DFT results

InGeO<sub>3</sub> (P-31m) by GGA-PBEsol → bulk modulus 107 GPa
Au2Sn2Sb (Cmc21), Si substituting for Sn (next to 3 Au and 1 Sb), 1 in 12 by r²SCAN+rVV10 → density of states within about 0.4 eV of the Fermi level 0.376 states/eV per atom